First-principles data

Within rev-vdW-DF2, the formation of AlCl2* and Cl* from AlCl3* on the Al/Ir-terminated IrAl(110) slab with F preadsorbed at an areal density of 9.8 nm⁻² (cell cross-section 1.02 nm^2) (remark: the layer has a lower arrangement that the search missed; the surface itself rearranges; counts from the reactant's rearranged layer; the search may have missed a lower arrangement of the layer; may include a further rebuilding of the surface) is found to have a Al-Cl distance in the transition state (breaking bond) of 2.92 Å, a magnitude of the transition state's imaginary frequency (rigid slab) of 25 cm-1, a net Bader charge on the adsorbate in the transition state of 0.41 e and a zero-point correction to the forward barrier of -0.01 eV.